Computed values

DFT-r2SCAN gives ordered PbHgS1.5Te0.5 (R3m) a calculated lowest direct band-gap energy E_dir of 0.596 eV.